{"compound": "clean anatase TiO2(101)", "system": "N atom (bonded to 2 C and Si, and to Ti of the surface) of intact adsorbed SiMe3(NMe2), 0.86 nm⁻² coverage", "method": "HSE06 ΔSCF on r²SCAN+rVV10 geometries", "remark": "its lab check passed, but had no case like this", "core-level N 1s binding energy (from the vacuum level of the adsorbate-free surface, calibrated to one measured line) [eV]": 404.40}
{"compound": "gas-phase ligand exchange Ni(CH2CHCH2)Cp + Al(C2H5)3 → Ni(C2H5)Cp + Al(CH2CHCH2)(C2H5)2", "method": "ωB97X-D3(BJ)", "remark": "spin-contaminated", "transition-state entropy at 298 K and 1 bar (relative to the separated reactants, singlet path, step 2 of 2) [J/(mol K)]": -196.5, "zero-point contribution to the transition-state enthalpy (relative to the separated reactants, singlet path, step 2 of 2) [kJ/mol]": 1.6}
{"compound": "C on O's site with added H near the interface of amorphous SiO2 on amorphous InGaZnO4 (model 2)", "system": "6.6 Å into the amorphous InGaZnO4 from interface 1", "method": "hybrid DFT (HSE06)", "remark": "one site in one model", "net spin moment (charge state -1) [μB]": 0.00}
{"compound": "clean Si(001)-(2×1) surface with Ge as the topmost atomic layer", "system": "reaction Al (second layer) + Ge (top layer) → Al (top layer) + Ge (second layer) (direct exchange between the top two layers; the two bonded atoms swap places directly, with no adatom or vacancy to help), 2.36 nm² surface cell", "method": "transition-state theory on rev-vdW-DF2//r²SCAN+rVV10", "remark": "not checked against measurements; the reference surface relaxed to a lower form", "log10 of the rate constant of crossing the barrier in s⁻¹ (400 °C)": 6.9, "log10 of the rate constant of crossing the barrier in s⁻¹ (600 °C)": 8.5, "log10 of the rate constant of crossing the barrier in s⁻¹ (800 °C)": 9.5, "log10 of the rate constant of crossing the barrier in s⁻¹ (1000 °C)": 10.1}
{"compound": "amorphous form of InGaZnO4", "system": "Ga atom (bonded to 3 O and 1 H; to 4 O without the defect; 1.44 Å from the defect) at an O vacancy with one H 2.4 Å away (charge -1; as H on metal; the missing O was bonded to 3 In and 1 Ga; the metals nearest to the vacant site are Ga at 1.4 Å, In at 1.9 Å, In at 2.1 Å, In at 2.5 Å and Ga at 3.4 Å)", "method": "DFT (r2SCAN)", "remark": "not checked against measurements; a learned potential made the glass; it may ionize in a larger cell; metals trap two of the electrons, and in HSE06 such forms are almost never as stable as charge +1; without the cell's charged background, about 0.2 eV higher per unit of positive charge; with the core hole its sign may differ", "initial-state Ga 1s binding-energy shift (relative to its element's mean in the defect-free film) [eV]": 0.31, "initial-state Ga 1s binding-energy shift (relative to the same atom without the defect) [eV]": -0.01}
{"compound": "Ge-H cleavage in GeH(GeH3)F-H by F⁻ (Ge cluster model, aqueous)", "system": "microsolvated by 3 extra waters, 1 mol/L etchant, associative route", "method": "r²SCAN-D4/SMD//B3LYP-D4", "remark": "this method missed its lab check", "Gibbs energy of the intermediate relative to the separated reactants (adduct, 25 °C) [kJ/mol]": 18.0, "Gibbs energy of the product complex relative to the separated reactants (25 °C) [kJ/mol]": -5.4}
{"compound": "HfO4Zr", "space_group": "Pc, #7", "system": "scandium at the hafnium position (Sc_Hf), μ_tot(q = +1) = 2 μB, μ_tot(q = 0) = 1 μB", "method": "DD-r²SCAN", "remark": "the same atoms are lower as another defect; the host also self-traps holes; from an extrapolated curve; such barriers missed their lab check, and real ones can be far lower", "classical capture barrier from the configuration-coordinate curves (hole capture at charge 0) [eV]": 0.02, "Marcus capture barrier (hole capture at charge 0) [eV]": 0.02}
{"compound": "a-InGaZnO (In:Ga:Zn = 2:1:2)", "system": "O atom (neighbours In at 2.12 Å (which has 5 O), In at 2.13 Å (5 O), In at 2.27 Å (4 O); 4.45 Å from the defect) at an O vacancy holding one H (charge 0; as H on metal; the missing O was bonded to 1 In and 3 Zn; nearest metals Zn at 1.8 Å, Zn at 2.3 Å, Zn at 2.3 Å, In at 3.1 Å and Zn at 3.6 Å)", "method": "LAK on r²SCAN geometries", "remark": "a learned potential made the glass; this form is never the stable one in HSE06", "net s spin on the atom (in its PAW sphere) [electrons]": 0.008, "net p spin on the atom (in its PAW sphere) [electrons]": 0.071}
{"compound": "diffusion of Mg along the Σ9 (221)[1-10] symmetric tilt grain boundary of fcc Al", "method": "RPBE", "remark": "the same calculation in r2SCAN missed its lab check", "energy of the substitutional Mg above the most stable state of Mg there [eV]": 0.00, "energy of the pair of substitutional Mg and a vacancy on Al sites above the most stable state of Mg there [eV]": 0.06, "energy of the Mg interstitial or interstitialcy above the most stable state of Mg there [eV]": 0.58}
{"compound": "HfSiO4", "space_group": "I41/amd", "system": "N on O's site next to a vacancy of O, in its lowest form at each charge", "method": "hybrid DFT (HSE06)", "remark": "not checked against measurements", "lowest principal value of the elastic dipole (positive if it expands the crystal) (charge +1, Fermi level at the valence band top) [eV]": -2.1, "middle principal value of the elastic dipole (positive if it expands the crystal) (charge +1, Fermi level at the valence band top) [eV]": 1.7, "highest principal value of the elastic dipole (positive if it expands the crystal) (charge +1, Fermi level at the valence band top) [eV]": 11.6}
{"compound": "F interstitial in amorphous In-Ga-Zn-O (In:Ga:Zn = 1:1:2)", "system": "site-averaged", "method": "HSE06 (relaxed in HSE06)", "remark": "a learned potential made the glass; not checked against measurements; a lower hop is often missed; one hop doesn't show how mobile it is", "lowest single-hop barrier (charge -1, F moves to another place) [eV]": 1.10}
{"compound": "amorphous La2Si2O7 network", "system": "one H2O molecule", "method": "transition-state theory on rev-vdW-DF2 on r²SCAN+rVV10 geometries", "remark": "not checked against measurements; a learned potential made the glass; for the intact gas, which may also react with the glass; uncertain by an order of magnitude or more; a real film may be far more permeable; in some cells what the saddle joins is unconfirmed, or the barrier is only a lower bound for its path, or a lower path may be missing", "log10 of the permeability in mol/(m s Pa) (dilute gas, 200 °C, median over 5 cells)": -26.5, "log10 of the permeability in mol/(m s Pa) (dilute gas, 400 °C, median over 5 cells)": -23.6, "log10 of the permeability in mol/(m s Pa) (dilute gas, 900 °C, median over 5 cells)": -20.5}